{"compound": "Ba2ZnBiP", "space_group": "P2_1/m", "method": "r²SCAN+rVV10", "root-mean-square displacement of Ba along one axis at 0 K [Å]": 0.043, "root-mean-square displacement of Zn along one axis at 0 K [Å]": 0.050, "root-mean-square displacement of Bi along one axis at 0 K [Å]": 0.038, "root-mean-square displacement of P along one axis at 0 K [Å]": 0.055}
{"compound": "CsSmS2", "space_group": "R-3m", "method": "r²SCAN+rVV10", "root-mean-square displacement of Cs along one axis at 0 K [Å]": 0.046, "root-mean-square displacement of Sm along one axis at 0 K [Å]": 0.036, "root-mean-square displacement of S along one axis at 0 K [Å]": 0.053}
{"compound": "Nb5Si3 (pentaniobium trisilicide)", "space_group": "I4/mcm", "method": "DFT (r2SCAN)", "root-mean-square displacement of Nb along one axis at 0 K [Å]": 0.033, "root-mean-square displacement of Si along one axis at 0 K [Å]": 0.046}
{"compound": "Fe12CoGe3", "space_group": "Pm-3m", "method": "DFT (r2SCAN)", "root-mean-square displacement of Fe along one axis at 0 K [Å]": 0.042, "root-mean-square displacement of Co along one axis at 0 K [Å]": 0.042, "root-mean-square displacement of Ge along one axis at 0 K [Å]": 0.043}
{"compound": "Mg2GeS4", "space_group": "Pnma", "method": "DFT (r2SCAN)", "root-mean-square displacement of Mg along one axis at 0 K [Å]": 0.061, "root-mean-square displacement of Ge along one axis at 0 K [Å]": 0.041, "root-mean-square displacement of S along one axis at 0 K [Å]": 0.052}
{"compound": "tetragonal silicon disulfide", "space_group": "I-42d", "method": "DFT (r2SCAN)", "root-mean-square displacement of Si along one axis at 0 K [Å]": 0.049, "root-mean-square displacement of S along one axis at 0 K [Å]": 0.055}
{"compound": "La3GaO6", "space_group": "Cmc21", "method": "DFT (r2SCAN)", "root-mean-square displacement of La along one axis at 0 K [Å]": 0.033, "root-mean-square displacement of Ga along one axis at 0 K [Å]": 0.038, "root-mean-square displacement of O along one axis at 0 K [Å]": 0.059}
{"compound": "alpha-strontium pyrovanadate", "space_group": "P-1", "method": "DFT (r2SCAN)", "root-mean-square displacement of Sr along one axis at 0 K [Å]": 0.044, "root-mean-square displacement of V along one axis at 0 K [Å]": 0.041, "root-mean-square displacement of O along one axis at 0 K [Å]": 0.064}